Computed values

At the r2SCAN+rVV10 level, a freestanding (110)-oriented monoclinic HfO₂ (P21/c) thin film with a thickness of 8 cation layers (in-plane lattice relaxed, with areas as cut, bare) (remark: not checked against measurements) shows an ECN of cation layer 1 from each surface, averaged over the two sides of 5.4, an ECN of cation layer 2 from each surface, averaged over the two sides of 6.5, an ECN of cation layer 3 from each surface, averaged over the two sides of 6.6 and an ECN of cation layer 4 from each surface, averaged over the two sides of 6.7.